r²SCAN predicts that Sr8Co3MnGa4As4O12 [P-42m] (remark: the magnetic order is undecided) has a largest atom-resolved magnetic moment of 3.27 μ_B, a spontaneous magnetization of 0.05 T and a magnitude of the spin polarization at the Fermi level of 29 %.

r2SCAN+U+rVV10 gives CrWF7 [P-1] (remark: the magnetic order is undecided) a largest atom-resolved magnetic moment of 2.45 μ_B, a spontaneous magnetization of 0.41 T and an energy of the lowest non-ferromagnetic order relative to the ferromagnetic state of -2 meV per magnetic atom.

r²SCAN predicts that Cu2NbO4F [P21/c] (remark: the magnetic order is undecided) has a largest atom-resolved magnetic moment of 0.69 μ_B, a spontaneous magnetization of 0.13 T and an energy of the lowest non-ferromagnetic order relative to the ferromagnetic state of -19 meV per magnetic atom.

r²SCAN gives the titanium iron boride TiFe2B4 [Immm] (remark: the magnetic order is undecided) a largest atom-resolved magnetic moment of 2.25 μ_B, a spontaneous magnetization of 0.89 T, a magnitude of the spin polarization at the Fermi level of 9 % and an energy of the lowest non-ferromagnetic order relative to the ferromagnetic state of 4 meV per magnetic atom.